* rhombohedral ordered Cd0.25Hg0.75Se0.5Te0.5 [R3m, rhombohedral], neutral Hg vacancy (next to 4 Se), relative to the pure elements, supercell of 32 atoms: HSE06 (remark: doubtful: it includes the strain energy of another functional's geometry) defect formation energy 2.46 eV
* orthorhombic Nb14WPt [Cmmm, orthorhombic], neutral Nb vacancy (site 2 of 6), relative to the pure elements, supercell of 32 atoms: r²SCAN+D3(BJ) defect formation energy 3.19 eV